The initial uptake of bis(ethylcyclopentadienyl)ruthenium after the inhibitor HCOOH (100 Pa; a layer with a one-molecule gap in each cell wherever it stays) on bare Cu(111) surface versus a methylated amorphous SiO2 surface used to model SiOCH, with 2.8 Si-CH3 and 1.4 OH per nm² (p_precursor = 10 Pa) was studied in transition-state theory on rev-vdW-DF2//r²SCAN+rVV10 (no better than guessing on published processes) (remark: this method missed its lab check on sticking probabilities; first steps on ideal surfaces, not a film's selectivity; one patch of a glass that a learned potential made; the limits are for a further step that takes 1 s or no time; the slab may have a lower form; this approach missed its lab check on selectivity; uptake on SiOCH may be too low), where its lower limit of log10 of the uptake rate on Cu(111) over that on SiOCH (350 °C) equals 13.8 and its upper limit of log10 of the uptake rate on Cu(111) over that on SiOCH (350 °C) equals 15.3.